Computed values

At the r2SCAN with HSE06 band edges level, As on Sb's site in Pa3Rh3Sb4 (I-43d) (in the growth that favours it most) shows an energy of formation for net charge 0 with the electron chemical potential at the VBM of 0.17 eV.